## GaAl₄As₂Sb₃ (I4̄m2), Cd_Ga, 1 out of 5
DFT (PBEsol) results
substitution energy: 0.72 eV

## Ti₂Ni (Fd3̄m), Nb_Ti (6-fold site), 1 out of 16
r2SCAN+rVV10 results
substitution energy: 0.56 eV

## Ga₇PAs₅Sb (P1), Si_Ga (site 3 of 7), 1 out of 14
AM05 results
remark: doubtful: it includes the strain energy of another functional's geometry
substitution energy: 1.17 eV

## TiWPt2Al4 (Pmm2), Zn substituting for Al (site 2 of 4), 1 in 16
hybrid DFT (HSE06) results
substitution energy: 0.72 eV

## wurtzite GaAs (P63mc), Te substituting for Ga, 1 in 18
DFT-LDA results
remark: doubtful: it includes the strain energy of another functional's geometry
substitution energy: 2.93 eV

## SrCaGe (P4/nmm), Y_Ca, 1 out of 8
rSCAN results
remark: doubtful: it includes the strain energy of another functional's geometry
substitution energy: 0.14 eV

## Ti₂HfCN₂ (P3̄m1), P_N (site 3 of 3), 1 out of 16
DFT (PBEsol) results
substitution energy: 4.17 eV

## zircon LuVO₄, P_O, 1 out of 24
hybrid DFT (HSE06) results
substitution energy: 7.04 eV

## 6H-SiC (P63mc), Te substituting for Si (site 1 of 3), 1 in 24
DFT (PBEsol) results
substitution energy: 6.99 eV

## Ge10Si5C (Pm), P substituting for Ge (site 3 of 10), 1 in 20
PET-OMat-S (machine-learned potential) results
substitution energy: -0.23 eV

## rhombohedral Al₄C₃, F_C (6-fold site), 1 out of 21
DFT (r2SCAN) results
substitution energy: -0.68 eV

## BaC2 (C2/c), Sr substituting for Ba, 1 in 8
optB88-vdW results
remark: doubtful: it includes the strain energy of another functional's geometry
substitution energy: -0.12 eV

## Cu₂BiInSe₄ (I4̄2m), Sb_Bi, 1 out of 4
DFT (r2SCAN) results
substitution energy: 0.55 eV

## Hg₂Zn₂S₃Te (Pm), Br_S (site 3 of 6), 1 out of 12
DFT (r2SCAN) results
substitution energy: 0.41 eV

## K2BaThS4 (P2/m), Nb substituting for Th, 1 in 4
hybrid DFT (HSE06) results
remark: doubtful: it includes the strain energy of another functional's geometry
substitution energy: 4.42 eV

## HfGa2-type TiAl₂, Li_Ti, 1 out of 8
optB88-vdW results
remark: doubtful: it includes the strain energy of another functional's geometry
substitution energy: 0.98 eV

## Lu₂ScAlO₆ (R3), Pb_Sc, 1 out of 4
DFT (PBEsol) results
substitution energy: 7.65 eV

## L12 FePd3 (Pm-3m), Ru substituting for Fe, 1 in 8
BEEF-vdW results
remark: doubtful: it includes the strain energy of another functional's geometry
substitution energy: 1.07 eV

## LaSc₃Zn₄ (P4/mmm), Hf_Sc (site 2 of 3), 1 out of 12
PET-OMat-S (machine-learned potential) results
substitution energy: 0.79 eV

## CaMgY₂Au₄ (R3̄m), Ti_Ca, 1 out of 4
DFT (PBEsol) results
substitution energy: 0.90 eV

## La₂Pt₄InSi₃ (C222), Zn_Si (4-fold site), 1 out of 9
hybrid DFT (HSE06) results
remark: doubtful: it includes the strain energy of another functional's geometry
substitution energy: 0.04 eV

## HfTa₂N (P4/nmm), Mo_Hf, 1 out of 8
r2SCAN+SOC results
remark: doubtful: it includes the strain energy of another functional's geometry
substitution energy: 2.47 eV

## ferroelectric LiNbO₃, H_Li, 1 out of 14
DFT (r2SCAN) results
substitution energy: 2.49 eV

## YRh₃P (I4mm), Pt_Rh (12-fold site), 1 out of 15
TM results
remark: doubtful: it includes the strain energy of another functional's geometry
substitution energy: -0.27 eV

## hexagonal WC (P-6m2), Ru substituting for W, 1 in 18
OFR2 results
remark: doubtful: it includes the strain energy of another functional's geometry
substitution energy: 1.17 eV

## PtPdAgGa (P4mm), Al substituting for Ga, 1 in 8
DFT (r2SCAN) results
substitution energy: -0.87 eV

## Hf₅Ru₃ (P4/mmm), Pd_Ru (site 1 of 2), 1 out of 12
PET-OMAD-S (machine-learned potential) results
substitution energy: -0.10 eV

## SiSe2 (P21/c), Rh substituting for Si (site 2 of 2), 1 in 8
MACE-MPA-0+D3(BJ) (machine-learned potential) results
substitution energy: 1.47 eV

## InGaSTe (P6̄m2), Sb_Te, 1 out of 8
r2SCAN+rVV10 results
substitution energy: 1.10 eV

## MgSc₂Ni (P4/mmm), Zn_Mg, 1 out of 8
DFT (r2SCAN) results
substitution energy: -0.29 eV

## BaLa₃In₂ (Pmc2₁), Sn_In (10-fold site), 1 out of 8
DFT (PBEsol) results
substitution energy: -0.77 eV

## FeZn₂Al₆ (P31m), Cd_Zn, 1 out of 12
DFT-LDA results
remark: doubtful: it includes the strain energy of another functional's geometry
substitution energy: 0.60 eV